First-principles data

CCSD(T)//ωB97X-D3(BJ) run on gaseous GeMe3(O2CH), name: (formato)trimethylgermane (remark: not checked against measurements) finished: first vertical ionization energy = 10.43 eV, adiabatic IP = 9.23 eV
CCSD(T)//ωB97X-D3(BJ) run on gaseous Zr(iPr)Cl3, name: trichloro(isopropyl)zirconium (remark: not checked against measurements) finished: first vertical ionization energy = 9.34 eV, adiabatic IP = 8.58 eV, E(neutral) − E(anion) with both at the neutral equilibrium geometry = 0.55 eV, electron affinity E(optimized neutral) − E(optimized anion) = 1.15 eV, VDE of the anion = 1.71 eV
CCSD(T)//ωB97X-D3(BJ) run on gaseous GaCpMe2, name: (cyclopentadienyl)dimethylgallium (remark: not checked against measurements) finished: first vertical ionization energy = 8.37 eV, adiabatic IP = 7.84 eV, electron affinity E(optimized neutral) − E(optimized anion) = 0.16 eV, VDE of the anion = 1.20 eV
ωB97M-V//ωB97X-D3(BJ) run on gaseous AsH2(NiPr2), name: (diisopropylamino)arsine (remark: not checked against measurements) finished: first vertical ionization energy = 7.88 eV
r2SCAN-D4//ωB97X-D3(BJ) run on gaseous P(SiMe3)Cl2, name: dichloro(trimethylsilyl)phosphine (remark: not checked against measurements) finished: first vertical ionization energy = 8.42 eV, adiabatic IP = 7.88 eV, electron affinity E(optimized neutral) − E(optimized anion) = 1.42 eV, VDE of the anion = 3.17 eV
CCSD(T)//ωB97X-D3(BJ) run on gaseous InBr3(SMe2), name: tribromo(dimethyl sulfide)indium (remark: not checked against measurements) finished: first vertical ionization energy = 10.12 eV, E(neutral) − E(anion) with both at the neutral equilibrium geometry = 0.38 eV, electron affinity E(optimized neutral) − E(optimized anion) = 1.61 eV, VDE of the anion = 2.65 eV
PBE0-D3(BJ)//ωB97X-D3(BJ) run on gaseous Cr(C6H6)(CO)3, name: (benzene)tricarbonylchromium (remark: not checked against measurements; the double hybrid and the other functionals disagree; an electronic state is unsure) finished: first vertical ionization energy = 7.30 eV
B2GP-PLYP-D3(BJ)//ωB97X-D3(BJ) run on gaseous SeCl(OtBu), name: (tert-butoxo)chloroselenium (remark: not checked against measurements) finished: first vertical ionization energy = 8.59 eV, electron affinity E(optimized neutral) − E(optimized anion) = 1.69 eV, VDE of the anion = 3.36 eV